{"compound": "bare Ru(0001) surface", "system": "band of the Ru-B stretch of B bonded to two Cl and three Ru (mixed with the skeletal bend at B bonded to two Cl and three Ru; one mode per cell) at the reacting site after the step BCl3 → BCl2* + Cl*, slab model with a cell area of 1.0 nm²", "method": "PBEsol", "remark": "not checked against measurements; the product may have lower forms", "absolute IR intensity A per cell (E-field perpendicular to the surface) [km/mol]": 2.0}
{"compound": "bare Mo(110) surface", "system": "reaction MoCl5 → MoCl4* + Cl* at a full inhibitor layer of acetic acid (bound by AcOH → C2H3O* + O* + ½ H2; 3.9 per nm²), in-plane cell area 1.54 nm², pressure of the gas 10 Pa", "method": "transition-state theory on r²SCAN+rVV10", "remark": "not checked against measurements; from a constrained structure, not a true saddle; with estimated vibrations", "log kb (base 10, backward reaction, s⁻¹) at 400 °C": 7.4, "log10 of the reaction probability at 400 °C": 0.0}
{"compound": "a-InGaZnO₄ (low density, 5.53 g/cc)", "system": "O atom (bonded to 2 In and 1 Zn; 3.48 Å from the defect) at interstitial H (charge -1; as a hydroxyl; nearest metals Zn at 2.4 Å, In at 2.5 Å, In at 2.5 Å, In at 2.6 Å and Ga at 2.9 Å)", "method": "LAK on r²SCAN geometries", "remark": "such values missed their lab check; a learned potential made the glass; it may ionize in a larger cell; metals trap two of the electrons, and in HSE06 such forms are almost never as stable as charge +1", "electric quadrupole coupling constant C_Q of the O-17 nucleus [MHz]": 4.72}
{"compound": "gaseous InMe2(CF3)", "system": "name: dimethyl(trifluoromethyl)indium", "method": "binary-encounter-Bethe (BEB) theory on Hartree-Fock orbitals with an ωB97M-V threshold", "remark": "not checked against measurements", "electron-impact TICS at 70 eV [Å²]": 13.3, "electron-impact TICS at 100 eV [Å²]": 13.6, "electron-impact TICS at 200 eV [Å²]": 11.8, "electron-impact TICS at 500 eV [Å²]": 7.48, "electron-impact TICS at 1000 eV [Å²]": 4.70}
{"compound": "gaseous ReF2", "system": "name: rhenium difluoride", "method": "ωB97X-D3(BJ)", "harmonic wavenumber of normal mode 1 of 4 in order of increasing frequency [cm-1]": 121, "harmonic wavenumber of normal mode 2 of 4 in order of increasing frequency [cm-1]": 121, "harmonic wavenumber of normal mode 3 of 4 in order of increasing frequency [cm-1]": 620, "harmonic wavenumber of normal mode 4 of 4 in order of increasing frequency [cm-1]": 635}
{"compound": "the reaction Mo(N(CH3)2)2* + H* → Mo(N(CH3)2)* + HN(CH3)2* on Si-terminated hexagonal MoSi2(10-11)", "method": "RPBE//rev-vdW-DF2", "remark": "this method puts whole depositions too far uphill", "ΔrE for separately adsorbed species [eV]": -0.42}
{"compound": "surface-hydroxylated m-HfO₂(1̄11) (2.3 OH_t and 2.3 OH_br per nm²)", "system": "C atom (bonded to 2 H and 2 C; one of 2 alike) of intact adsorbed butanal, coverage 0.76 × 10¹⁴ cm⁻²", "method": "r²SCAN+rVV10", "remark": "a bond of the surface opens", "shortest C–H bond [Å]": 1.09, "distance from C to its farthest bonded H neighbor [Å]": 1.10, "carbon–carbon bond length [Å]": 1.52, "vertical distance above the highest heavy atom of the adsorbate-free surface [Å]": 2.5}
{"compound": "gas-phase ion-pair formation e⁻ + 1-C4F8 → CF2CFCF2CF2⁺ + F⁻ + e⁻", "system": "parent molecule: octafluoro-1-butene", "method": "B2GP-PLYP-D3(BJ)//ωB97X-D3(BJ)", "remark": "not checked against measurements", "thermochemical onset at 0 K [eV]": 10.58}
{"compound": "bare α-Al2O3(0001)", "system": "N atom (bonded to 2 C and W, and to Al of the surface; one of 2 alike) of intact adsorbed W(NtBu)2(NMe2)2, coverage 0.73 per nm²", "method": "r²SCAN on r²SCAN+rVV10 geometries", "ground-state QTAIM charge of N [e]": -1.35, "final-state Bader charge of N, including the core-hole charge [e]": -1.27, "change in adsorbate Bader electron population from the ground state to the core-hole state (overestimates electron transfer)": 0.17, "highest minus lowest initial-state N 1s core-level shift (CLS) among like atoms [eV]": 0.10}
{"compound": "β-silicon nitride", "space_group": "#176", "system": "Ca-on-Si substitution", "method": "r²SCAN with HSE06 band edges", "remark": "a further charge may be stable", "highest stable charge q [e]": 0.00, "minimum stable charge state [e]": -2}
{"compound": "4H-silicon carbide", "system": "C self-interstitial, 4H polytype, charge 0, Cs symmetry, atom: the defect's C, with 1 C and 2 Si as neighbours", "method": "r²SCAN", "remark": "the ground state's spin is unsure", "Einstein wavenumber ν̃_E in the stiffest direction with the remaining atoms held fixed [cm-1]": 1084, "single-atom vibrational frequency along the axis of intermediate stiffness with all other atoms frozen [cm-1]": 932, "lowest principal Einstein frequency of the atom with the rest of the lattice held fixed [cm-1]": 335}
{"compound": "diffusion of the Al vacancy along the coincidence interface of RuAl(110) with Ta-terminated WC-type TaN(0001)", "system": "matched at 6:10 surface cells, rotated by 24.7°, TaN strained by 1.6% and -0.5%", "method": "r²SCAN", "remark": "this method missed its lab check; an idealized interface; not relaxed in its magnetic state", "segregation energy relative to the same defect in bulk RuAl (negative = favourable) [eV]": -1.02}
{"compound": "Si", "space_group": "Fd-3m", "system": "As on Si's site at the extrinsic stacking fault on (111), charge 0, with its carrier, as in a heavily doped crystal, relative to its site in the bulk", "method": "r²SCAN (VASP)", "remark": "not checked against measurements", "site energy ΔE in a cubic (ABC) stacking environment, 1.2 Å from the central plane of the planar defect [eV]": 0.007, "site energy at 2.0 Å from the fault center (hexagonal stacking) [eV]": 0.000, "site energy at 4.3 Å from the fault center (hexagonal stacking) [eV]": -0.004, "site energy ΔE in a cubic (ABC) stacking environment, 5.1 Å from the central plane of the planar defect [eV]": -0.011, "site energy ΔE in a cubic (ABC) stacking environment, 13.8 Å from the central plane of the planar defect [eV]": 0.001}
{"compound": "bare Cu(111)", "system": "reaction Hf(NMe2)4 → Hf(NMe2)3* + NMe2* (Hf(NMe2)4 = tetrakis(dimethylamido)hafnium) at a full inhibitor layer of methanethiol (bound by MeSH → CH3S* + ½ H2; 6.1 per nm²), less one molecule per cell,, 1.48 nm² cell, gas at 10 Pa", "method": "transition-state theory on r²SCAN+rVV10", "remark": "not checked against measurements; the inhibitors move aside, over an unknown barrier; with estimated vibrations", "log10 of the first-order pre-exponential factor for reaction of the adsorbed species in s⁻¹ at 250 °C": 13.1, "common logarithm of the forward reaction rate coefficient (per second, from the adsorbed state) at 250 °C": 6.4}
{"compound": "HfO₂ with the monoclinic P21/c structure and dual cation substitution by Lu (12.5%) and Nb (12.5%)", "system": "unstressed, disorder represented by a single Hf₂₄Lu₄Nb₄O₆₄ quasirandom cell", "method": "LDA", "remark": "not checked against measurements", "mean high-frequency relative permittivity": 5.20}
{"compound": "wurtzite AlN", "space_group": "P63mc", "system": "Mn on Al's site, charge +2, 2 unpaired electrons, no free-carrier scattering, averaged over directions", "method": "HSE06 (partly with r²SCAN force constants) + T-matrix and Boltzmann transport", "remark": "the same calculation in r2SCAN missed its lab check on dopants that give free carriers; the defect's scattering is probably a little low; leaves out scattering by the defect's spin or reorientation", "lattice thermal conductivity κL (300 K, 1e17 defects/cm³) [W m⁻¹ K⁻¹]": 340, "lattice thermal conductivity at 300 K for a defect concentration of 1 × 10¹⁸ cm⁻³ [W m⁻¹ K⁻¹]": 336, "phononic thermal conductivity at 300 K with 1 × 10¹⁹ defects per cubic centimetre [W m⁻¹ K⁻¹]": 306, "phonon thermal conductivity at 300 K and a defect density of 1 × 10²⁰ cm⁻³ [W m⁻¹ K⁻¹]": 192, "phononic thermal conductivity at 300 K with 1 × 10²¹ defects per cubic centimetre [W m⁻¹ K⁻¹]": 78.3}
{"compound": "NiSi (nickel monosilicide)", "space_group": "#62", "system": "randomly placed P atoms on Si sites, concentration 6% on the silicon sublattice, 3.1 per 100 sites overall", "method": "PBEsol", "RMS atomic displacement from lattice sites [Å]": 0.03, "largest principal strain against the perfect crystal at equal volume (in any cell, uncertain by up to 2 points) [%]": 1.9}
{"compound": "β-ZrF₄(100) plus one ZrF₄ formula unit", "system": "added Zr atom (originally bonded to 6 F) carrying 3 CH3 (the surface has 3 F fewer), in-plane supercell area: 1.54 nm2", "method": "r²SCAN+rVV10", "Bader charge on Zr [e]": 2.36, "summed ligand Bader charge [e]": -1.49, "outward relaxation of the Zr atom [Å]": 0.92, "length of the shortest bond between Zr and a surface atom [Å]": 2.20, "CN of Zr to the surface (remaining bonds, excluding ligands)": 2}
{"compound": "the aqueous cleavage of the B-O bond of [B(OH)3-OSiH3]⁻ (a cluster model of borosilicate glass) by water", "system": "3 further explicit waters, in pure water, dissociative path", "method": "ωB97M-V/C-PCM//B3LYP-D4", "remark": "this method missed its lab check", "relative Gibbs energy of the pre-reactive complex (25 °C, separated reactants as zero) [kJ mol⁻¹]": -7.2, "Gibbs energy of the first transition state relative to the separated reactants (B-O breaks, 25 °C) [kJ/mol]": 30.3, "G_rel of the intermediate (bond cleaved without replacement, T = 25 °C, isolated reactants as zero) [kJ mol⁻¹]": -5.4, "Gibbs free energy of TS2 (B–O bond formation) relative to the separated reactants at 25 °C [kJ mol⁻¹]": 31.8, "G(product complex) − G(separated reactants) at 25 °C [kJ mol⁻¹]": 7.1}
{"compound": "amorphous SiO2 with 4.1 OH per nm²", "system": "Ga atom (in CH3Ga; bonded to C, and to 2 O of the surface) of the adsorbed product of the step O-H* + O-GaMe2* → (O)2GaMe* + CH4 (earlier: GaMe3 binds at O-H and loses Me as CH4), coverage 0.69 per nm²", "method": "r²SCAN+rVV10", "remark": "one small patch, and a learned potential made the glass; the surface is metastable, as it has a lower form; the product may have lower forms", "d(Ga–C) [Å]": 1.92, "minimum adsorbate–substrate bond length d(Ga–O) [Å]": 1.76, "maximum bond length r_max(Ga–O_surf) [Å]": 1.78, "vertical distance above the highest heavy atom of the adsorbate-free surface [Å]": -0.7}
{"compound": "amorphous InGaZnO_x (In/Ga/Zn molar ratio 3/1/2)", "system": "O atom (bonded to 2 In and 2 Zn at 1.96 to 2.14 Å), sample 5, generated by quenching, no defect introduced", "method": "r²SCAN with semicore states", "remark": "such values missed their lab check; a learned potential made the glass", "electric quadrupole coupling constant C_Q of the O-17 nucleus [MHz]": -2.27}
{"compound": "isolated O atom on free-standing pristine single-layer 1H-MoS₂", "method": "r²SCAN+rVV10", "remark": "barely checked against measurements", "E_bind at the global-minimum site (free-atom reference, bound states positive) [eV]": 3.38, "energy relative to ½ O2 (at its deepest site) [eV]": -0.58}
{"compound": "second intermediate in the aqueous cleavage of the Si-N bond of Si(SiH3)(NH2)2-NHSiH3 (a cluster model of silicon-rich nitride) by HF with H3O⁺", "system": "3 further explicit waters, etchant at 1 mol/L, its parts already together, associative path; at this point: adduct", "method": "B3LYP-D4/C-PCM", "internuclear distance of the scissile Si–N bond to the leaving group [Å]": 1.816}
{"compound": "4H-SiC (P63mc) with P on 1.56% of the C sites (7.6×10²⁰ cm⁻³)", "system": "periodic array of neutral dopants, site beside 4 Si (hexagonal), at the undoped r2SCAN lattice, site symmetry 3m, no spin-orbit coupling", "method": "LAK on r²SCAN geometries", "remark": "the same calculation in HSE06 missed its lab check; another form is close in energy, and other methods may prefer it", "conductivity effective mass along c (pristine host, rigid-band model, same electron density) [m_0]": 0.566, "in-plane (⊥ c) electron optical mass for the rigid-band host at equal carrier concentration [m_0]": 0.388}